DFT results

* orthorhombic GaCo6Fe5(001) surface (space group Immm), 17.9-Å-thick slab: DFT-PBEsol electron work function 5.1 eV
* orthorhombic Cu4Ag5(010) surface (space group Fmmm), 4.0-Å-thick slab: DFT-HSE06 (remark: doubtful) electron work function 4.4 eV
* AlAu6Pd2, thin (100)-oriented layer, roughly 14 angstroms thick, using the ordered phase's crystallographic axes, outermost gold atoms replaced by copper: HISS+SOC electron work function 4.8 eV
* tetragonal Al3Cu4W(110) surface (space group P4/mmm), 9.7-Å-thick slab: AM05 electron work function 4.3 eV